Pd2Ag2Sn3 (Amm2) was studied in PBEsol, where its formation enthalpy equals -0.2 eV/atom.
CuBa2LiSb2 (No. 187) was studied in HSE06, where its formation enthalpy equals -1.0 eV/atom.
Within PBEsol, SrNbF6 (Fm-3m) is found to have a formation enthalpy of -3.3 eV/atom.
AlCoTa (No. 189) was studied in rMS-RPBEl (remark: doubtful: it includes the strain energy of another functional's geometry), where its formation enthalpy equals -0.3 eV/atom.